Computed values

Formula & Space group & Case & Theory & Remark & Effective mass of electrons [m_0] \\
\hline
K$_2$HgSiTe$_4$ & I$\bar{4}$2m & -0.75% axial strain in the [001] direction & DFT-PBEsol & - & 0.28 \\
RbHg2ScTe4 & I222 & +0.75% shear strain between [010] and [100] & DFT-PBEsol & - & 0.48 \\
C$_5$N$_4$ & R3c & shear strain of +4.5% between the [1$\bar{1}$00] and [11$\bar{2}$0] directions & SCAN+rVV10 & doubtful: the result may owe much to the strain of another method's geometry & 2.49 \\
CdSiBr6 & R-3 & - & DFT (r2SCAN) & - & 0.35 \\
SeO2 & Aea2 & - & rev-vdW-DF2 & - & 1.25 \\
Ge2ZrSnO6 & Pm & - & MS1 & - & 1.33 \\
C$_8$H$_6$CrO$_4$ & P$\bar{1}$ & - & DFT (LDA) & doubtful & 6.92 \\
C4H6O2 & Fdd2 & at 8 GPa & rVV10 & - & 1.40 \\